We ran r2SCAN+rVV10 on rhombohedral PbKCl$_{3}$ [R-3] and found that its D$_{calc}$ is 3.55 g cm⁻³, its energy above the convex hull of competing phases is 51 meV atom⁻¹ and its atomization energy per atom is 3.35 eV atom⁻¹.